{"compound": "Ti5NbN6", "space_group": "P-3m1, trigonal", "method": "revPBE", "N(E) within ~0.4 eV of EF [states/eV per atom]": 0.435}